reaction MoH2Cp2* → MoH2(cyclo[CCHCHCHCH])(Cp)* + H* on Mo(110) precovered with 10.3 CO per nm², supercell area of 1.75 nm² | rev-vdW-DF2 (remark: this method missed its lab check on clean surfaces' barriers; the barrier may be far too high, as the path may not begin at the reactant's lowest pose) | energy of the transition state less that on the clean surface, both relative to the gas: 2.65 eV
the reaction AlH3(N(CH3)3)* → AlH3* + N(CH3)3* on Ir(111) precovered with 2.5 Me-amd per nm², 1.61 nm² cell, Me-amd: N,N'-dimethylacetamidinate | optB88-vdW//rev-vdW-DF2 (remark: the same calculation in rev-vdW-DF2 missed its lab check on clean surfaces' barriers; the barrier may be too high, as the path starts above the reactants' lowest state; the clean surface's cell may differ in width; the clean surface's value is doubtful) | energy of the transition state less that on the clean surface, both relative to the gas: 0.68 eV
reaction Rh(Me-amd)(CO)2* + O* → Rh(CO)2* + CH3NC(CH3)(O)NCH3* on Rh(111) precovered with 10.2 O per nm², 1.57 nm² cell, Me-amd: N,N'-dimethylacetamidinate | r2SCAN+rVV10//rev-vdW-DF2 (remark: the same calculation in rev-vdW-DF2 missed its lab check on clean surfaces' barriers; the barrier may be too high, as the path starts above the reactants' lowest state; DFT didn't follow the whole path; the slab's lower magnetic state isn't used; the clean surface's cell may differ in width; the clean surface's value is doubtful) | energy of the transition state less that on the clean surface, both relative to the gas: 5.59 eV
step N2O* → N2* + O* on COD-precovered Ru(0001) (1.3 COD/nm²), 1.59 nm² cell, cod: 1,5-cyclooctadiene | optB88-vdW//rev-vdW-DF2 (remark: the same calculation in rev-vdW-DF2 missed its lab check on clean surfaces' barriers; the clean surface's value is doubtful; the clean surface's cell may differ in width) | energy of the transition state less that on the clean surface, both relative to the gas: -0.16 eV